CuLaSe2 [C2/m] by PBEsol → energy of formation -1.27 eV per atom
V3W2C5 [P-6m2] by r2SCAN+rVV10 → energy of formation -0.21 eV per atom
Cs2ZrBrCl5 [Cm] by PBEsol → energy of formation -2.03 eV per atom
Mg5TiSn2 [C222] by PBEsol → energy of formation -0.11 eV per atom